Compound	Symmetry	Method	Wavenumber of the lowest-lying optical phonon at the Brillouin zone centre (negative if imaginary) [1/cm]
Al<sub>2</sub>GaN<sub>2</sub>As	P2<sub>1</sub>, #4	MACE-MPA-0 (machine-learned potential)	110.5
ordered RuP<sub>0.5</sub>Sb<sub>0.5</sub>	Pmn2<sub>1</sub>, #31	MACE-MPA-0 (machine-learned potential)	83.98
Ti<sub>2</sub>WZrC<sub>4</sub>	R-3m, #166	PET-OMat-S (machine-learned potential)	88.88
BiInNi<sub>2</sub>	Pmn2<sub>1</sub>, #31	PET-OMat-S (machine-learned potential)	67.31
Ni2GaAs	Pmn21	PET-OMat-S (machine-learned potential)	95.68
Ti4MoN5	C2/m	GGA-PBEsol	118.4
Al<sub>2</sub>TaTi	Pmmm, #47	MACE-MPA-0 (machine-learned potential)	86.49
WMoB2	I-4m2	GGA-PBEsol	139.9
CaSr<sub>2</sub>F<sub>6</sub>	P-3m1, #164	PET-MAD-S 1.6+D3(BJ) (machine-learned potential)	82.70
BiSbSeTe<sub>2</sub>	P2/m, #10	PET-OMat-S+D3(BJ) (machine-learned potential)	43.88
ordered W<sub>0.5</sub>Mo<sub>0.5</sub>O<sub>3</sub>	Pmn2<sub>1</sub>, #31	rVV10	42.49
HgCd<sub>2</sub>S<sub>2</sub>Se	Cm, #8	Stillinger-Weber (force field)	79.78